Computed values

We ran RPBE on B interface diffusion at the Cu(111) ∥ TaN(0001) CSL interface (WC-type TaN, Ta termination) (domain-matched at 4:3 surface unit cells, 30° twist, TaN carrying strains of -0.6% and -0.6%) (remark: the same calculation in r2SCAN missed its lab check; an idealized interface; may depend on the cell's width) and found that its E_m of interstitial B along [-101] is 0.29 eV and its E_m of interstitial B along [1-21] is 0.29 eV.